## In at the Σ7 (0001) twist boundary in hexagonal close-packed Ru, one impurity atom per 1.33 nm²
DFT (PBEsol) results
remark: only its sign in r2SCAN was checked against measurements
Rice-Wang change in the work of separation per solute atom (negative if embrittling) (solute at its most stable site on either fracture surface): -1.76 eV